Simulation summary

Compound; Space group; System; Theory; Remark; Result
CdS; No. 186; IDB* inversion domain boundary on (10-10), after in-plane translation away from the ideal configuration, under 2% in-plane biaxial compression; PBEsol on r2SCAN geometries; not checked against measurements; fault energy per unit area 120 mJ/m²
subsurface interstitial F under the Si-terminated NiSi2(111) surface; -; 2.0 F atoms/nm², most stable site up to 2.58 Å deep; rev-vdW-DF2; -; "lowest of the three vibrational frequencies of F (host atoms fixed) 242 1/cm; frequency ν of the second stiffest of the three localized F modes with the host held fixed 262 1/cm; F vib. freq. (fixed host, max. of 3 modes) 385 1/cm"
wz-GaN:Ca,Ti with 4.17% Ca and 4.17% Ti as percentages of all cation sites; -; single-domain, fully relaxed Ga44Ca2Ti2N48 supercell, one special quasi-random structure; r2SCAN; not checked against measurements; "elastic constant C11 331 GPa; elastic constant C12 132 GPa; elastic constant C13 102 GPa; elastic constant C33 350 GPa; elastic constant C44 89 GPa"
the gas-phase reaction Ta(NtBu)(NMe2)3 → Ta(NtBu)H(NMe2)2 + MeN=CH2; -; -; transition-state theory on ωB97M-V//PBE0-D3(BJ); not checked against measurements; "log10 of the high-pressure-limit unimolecular rate constant k∞ in s⁻¹ at 200 °C -8.1; log10 of the high-pressure-limit unimolecular rate constant k∞ in s⁻¹ at 300 °C -4.4; log10 of the high-pressure-limit unimolecular rate constant k∞ in s⁻¹ at 400 °C -1.7"
6-atom molybdenum cluster supported on monolayer HfS2 in the 1T phase; -; before reaction with the surface; rev-vdW-DF2; "the same calculation in r2SCAN+rVV10 missed its lab check; rests on an intact structure that is metastable against reacting with the surface; the flat form isn't level"; energy of the heaped or upright form less the flat-lying form -1.80 eV
diamond cubic Si; -; Li–vacancy complex (Li_i–Va_Si), total spin moment of 2 μB in the -1 charge state and 1 μB in the -2 charge state; DD-r2SCAN; "the spin is unsure; such values missed their lab check"; "E_rel (q = -1, from the q = -2 geometry) 0.16 eV; Huang–Rhys factor S for relaxation in charge state -1 from the geometry of charge state -2 7.3; accepting-mode phonon energy ħΩ for charge state -1, along the -1/-2 configuration coordinate 22 meV; E_rel (q = -2, from the q = -1 geometry) 0.17 eV; Huang–Rhys factor S for relaxation in charge state -2 from the geometry of charge state -1 7.1; accepting-mode phonon energy ħΩ for charge state -2, along the -1/-2 configuration coordinate 24 meV"
pristine Cu(111); -; "Fe atom (in C4FeO4; bonded to 4 C, and to 3 Cu of the surface) of reacted Fe(CO)5 (split into C4FeO4 (on Cu) and CO (on Cu)), surface coverage 1.14 nm⁻²"; PBEsol ΔSCF on r2SCAN+rVV10 geometries; "its lab check passed, but had no case like this; its calibration, in a metal, may not carry over; other products may be lower; less sure for a transition metal in a compound"; E_B(Fe 2p3/2) (E_F = 0, calibrated to one experimental line) 707.88 eV
a-HfO2 (6.7 OH/nm²); -; reaction SiMe(NMe2)3 → SiMe(NMe2)2* + NMe2* (SiMe(NMe2)3 = tris(dimethylamino)(methyl)silane), in-plane cell area 1.19 nm², pressure of the gas 10 Pa; transition-state theory on optB88-vdW//r2SCAN+rVV10; "r2SCAN+rVV10 missed its lab check on sticking probabilities; one patch of a glass that a learned potential made; other bonds change too; the product can fall back, so it assumes a further step that takes 1 s; with estimated vibrations"; "log10 of the net turnover frequency in s⁻¹ at 150 °C, neglecting competing reactions -8.5; log10 of the net turnover frequency in s⁻¹ at 250 °C, neglecting competing reactions -8.7; log10 of the net turnover frequency in s⁻¹ at 350 °C, neglecting competing reactions -10.0; log10 of the net turnover frequency in s⁻¹ at 450 °C, neglecting competing reactions -11.0"
the reaction AlH(CH3)2Cl* + RhCl2* → Al(CH3)2Cl* + RhHCl2* on Al/Rh-terminated RhAl(110); -; -; rev-vdW-DF2; "this method puts whole depositions too far uphill; a bond is so stretched that an adsorbate may be little more than its pieces"; reaction energy for separately adsorbed reactants and products 0.30 eV
an isolated pair of neutral Ni and Xe atoms; -; lowest electronic state found, relative to the separate atoms; scalar-relativistic PBE0; not checked against measurements; "two-body interaction energy at 2.2 Å separation 0.727 eV; two-body interaction energy at 2.4 Å separation 0.229 eV; two-body interaction energy at 2.6 Å separation 0.054 eV; two-body interaction energy at 2.8 Å separation 0.000 eV"
gas-phase dissociative electron attachment e⁻ + AlMe2(NH2) → AlMe2⁻ + NH2; -; -; PBE0-D3(BJ)//ωB97X-D3(BJ); not checked against measurements; minimum energy thermochemically required for the reaction at 0 K 3.70 eV
SiBrCl3(a) → SiBrCl2(a) + Cl(a) on the Si-terminated (110) face of Mo3Si; -; -; harmonic transition-state theory on r2SCAN+rVV10//rev-vdW-DF2; "the same calculation in rev-vdW-DF2 missed its lab check on barriers; DFT didn't follow the whole path"; "log10 of the site-normalized backward rate constant in s⁻¹ at unit coverages, 300 °C -0.1; log10 of the fraction of gas-phase collisions with the surface that lead to reaction at 300 °C -2.1"
BAs; F-43m; coherent twin boundary on (111), a rotation twin; LDA on r2SCAN geometries; not checked against measurements; fault energy per unit area -1.0 mJ/m²
Si–O bond cleavage in Si(OH)3-OSiH3 (SiO2 cluster model) by acetic acid in aqueous solution; -; 3 additional explicit waters, etchant concentration 1 mol/L, associative mechanism, alternative to the lowest-energy path located; LC-ωPBE-D3(BJ)/SMD//B3LYP-D4; this method missed its lab check; Gibbs free energy barrier at 25 °C (largest rise from the reactants or any preceding minimum) 85.7 kJ mol⁻¹
HCHO/Al3Ti(110) (Al-terminated); -; -; detailed balance with unit sticking on rev-vdW-DF2; this method missed its lab check on binding energies; "base-10 logarithm of the desorption rate constant in s⁻¹ at 200 °C 1.2; base-10 logarithm of the desorption rate constant in s⁻¹ at 300 °C 4.0; base-10 logarithm of the desorption rate constant in s⁻¹ at 400 °C 5.9"
Ga in place of Zr at the 180° domain wall on (010) in polar orthorhombic (Pca21) ZrO2; -; with the tetragonal pattern reversed and the polar layers in register, which is locally Pbca, charge -1, defect at (0, 0, 0) of the non-polar parent's cell, one defect per 54 Å² of wall, wall moving with oxygen crossing the cation plane; PBEsol on r2SCAN+rVV10 geometries; "not checked against measurements; uncorrected for its images' field, which can attract the wall"; "energy barrier for the domain wall to step through the defect in the easier direction 0.599 eV; harder-direction activation barrier for a domain-wall step across the defect 0.751 eV; ΔE_barrier for the DW to pass the defect, overall, easier direction 0.812 eV; ΔE_barrier for the DW to pass the defect, overall, harder direction 0.814 eV"
dissociative electron attachment to gas-phase SiF2Cl2 yielding F⁻ and SiFCl2; -; -; CCSD(T)//ωB97X-D3(BJ); not checked against measurements; minimum energy thermochemically required for the reaction at 0 K 3.49 eV
InGaZnO4; No. 10; N-for-O substitution, Ga and Zn ordered in rows, charge -1, on the O site with 2 Ga at 1.90 Å and 2 Zn at 1.99 to 2.34 Å, atom: O with 2 Ga at 1.83 to 2.35 Å and 2 Zn at 1.93 to 2.01 Å, 2.8 Å from the defect; HSE06 ΔSCF on r2SCAN geometries; such values missed their lab check; "O 1s binding energy shift with respect to the corresponding site in the pristine bulk -0.95 eV; ΔE_B(O 1s) relative to the perfect-crystal O site average -0.88 eV"
orthorhombic Hf0.5Zr0.5O2 capacitor with W(001) electrodes and 6.0 excess oxygen atoms per nm²; -; "O atom (bonded to 1 W at 2.02 Å and 2 Hf at 2.11 to 2.32 Å; 1.7 Å into the orthorhombic Hf0.5Zr0.5O2 from the electrode's outer plane that the polarization points away from) in a stack"; r2SCAN ΔSCF; "atoms' shifts narrowly missed their lab check; one small model of the interface; the stack has a lower, rebuilt form; the oxide's binding energies are probably too high"; E_B(O 1s) relative to E_F, calibrated to one measured peak 530.02 eV
wz-AlN:Mg,Ti with 12.5% Mg and 12.5% Ti as percentages of all cation sites; -; σ = 0, single SQS configuration, Al36Mg6Ti6N48; PBEsol; -; "static dielectric constant perpendicular to c at fixed strain 9.58; static dielectric constant parallel to c at constant strain, ε_∥^S 12.33"
(2,4-dimethylpentadienyl)(ethylcyclopentadienyl)ruthenium adsorbed on TiN(111), with a full layer of NH in the places of the next N; -; coverage 1.08 per nm², intact; r2SCAN+rVV10; an idealized termination; "surface distortion energy 0.03 eV; molecular deformation energy on adsorption 0.03 eV; interaction energy of adsorbate and substrate frozen in their adsorbed geometries -0.88 eV; ΔE_c,nl on adsorption (nonlocal dispersion term) -0.71 eV"
bimolecular gas-phase insertion step SiCl2 + ZnCl2 → Zn(SiCl3)Cl; -; -; CCSD(T)//ωB97X-D3(BJ); -; ΔH of reaction at 298 K -137.4 kJ mol⁻¹
H3PO4-assisted Si(NH2)2F-N(SiH3)2 + H2O reaction (aqueous Si–N cleavage, silicon nitride cluster model); -; 3 additional explicit water molecules, 1 M etchant, associative mechanism; ωB97M-V/SMD//B3LYP-D4; this method missed its lab check; "reactant complex (RC) electronic energy relative to infinitely separated reactants -56.5 kJ mol⁻¹; relative electronic energy of TS1 (Si–O bond forming, separated reactants = 0) -44.2 kJ mol⁻¹; first-intermediate (adduct) electronic energy relative to the free reactants -80.3 kJ mol⁻¹; ΔE(TS2, H transfer) relative to separated reactants -73.6 kJ mol⁻¹; electronic energy of the second intermediate (adduct) relative to the isolated reactants -89.9 kJ mol⁻¹; TS3 electronic energy (H transfer, vs. free reactants) -88.4 kJ mol⁻¹"
single gas-phase pair of neutral Ag and Tl atoms; -; spin treatment: unrestricted, state: lowest found; scalar-relativistic r2SCAN; -; "2M_S at R = 1.5 Å 2; 2M_S at R = 1.6 Å 2; 2M_S at R = 1.8 Å 0.00; 2M_S at R = 2 Å 0.00; 2M_S at R = 2.2 Å 0.00; 2M_S at R = 2.4 Å 0.00"